First-principles data

hybrid DFT (HSE06) gives monoclinic RhSnTe (space group P2_1/c) (+3% equibiaxial strain in (010)) a lattice constant a of 6.876 angstrom, a length of lattice vector b of 6.502 angstrom, a lattice parameter c of 6.969 angstrom, a density of 8.376 g/cc, an average nearest-neighbor distance ⟨d_NN⟩ of 2.633 angstrom and a shortest Te–X distance (X in the first shell) of 2.684 angstrom.

vdW-DF-cx gives tetragonal V2CrIr9 (space group P4/mmm) a density of states within about 0.4 eV of the Fermi energy of 0.748 states/eV per atom, a spin polarisation near the Fermi level of 24.91 % and a max. atomic spin moment m_s of 1.733 μB.

rMS-RPBEl gives orthorhombic Sb2InSn (space group Cmmm) (remark: doubtful: it includes the strain energy of another functional's geometry) a formation energy per atom of 0.00 eV/atom.

hybrid DFT (HSE06) gives monoclinic ordered AlP0.25As0.25Sb0.5 (space group Cm) (+1.5% axial strain in the [001] direction) a theoretical min. direct gap of 1.650 eV, a harmonic mean of the directional hole effective masses of 0.246 mₑ, an elastic strain energy of 1.760 meV per atom and an axial stress under uniaxial loading (tensile positive) of 1.561 GPa.

hybrid DFT (HSE06) gives Pd5Ag2Sb (space group I4/mmm) a density of states within about 0.2 eV of the Fermi energy of 0.312 states/eV per atom.

G0W0+BSE predicts that orthorhombic CFN (space group Pmmn) has an E_b^exc of the direct-exciton ground state of 3.777 eV, an optical gap (lowest bright exciton) of 7.059 eV and a RI at 589 nm (incl. excitons) of 1.384.

DFT (PBEsol) predicts that monoclinic Y4SnSbS2 (space group P2/m) has a density of states within about 0.2 eV of the Fermi energy of 0.426 states/eV per atom, a G_H of 39.41 GPa, an E_VRH of 100.7 GPa, a Poisson's ratio (Hill) of 0.277, a longitudinal wave velocity of the polycrystalline aggregate of 4.772 km/s and a shear sound speed (polycrystalline) of 2.649 km/s.

DFT (r2SCAN) predicts that HfTa2C (space group Cmmm) (Cmmm order with 44% unlike pairs) has an atomic volume of 15.9 Å³ per atom.

r2SCAN+rVV10 gives Ni2BrCl3 (space group P-1) (P-1 order with 50% unlike pairs) an E − E(P1 order, 50% unlike pairs) of -1.662 meV per atom.

DFT (PBEsol) predicts that hexagonal CoNi2InSb (space group P-6m2) (+0.75% axial strain in the [1-100] direction) has an atomic volume of 15.1 Å³ per atom.

hybrid DFT (HSE06) predicts that In2CuAu3Sn3 (space group P3m1) (remark: doubtful) has a density of states within about 0.2 eV of the Fermi energy of 0.258 states/eV per atom.

hybrid DFT (HSE06) predicts that trigonal BAl2P2As (space group P3m1) (remark: doubtful) has an electron effective mass m* of 0.31 mₑ.